First-principles data

crystal & space group & system & functional & incompressibility [GPa] \\
\hline
tetragonal Ir$_{2}$Co$_{2}$SiGe & P4/nmm, No. 129 & superlattice with a 2 + 2 repeat & PET-OMat-S (machine-learned potential) & 222 \\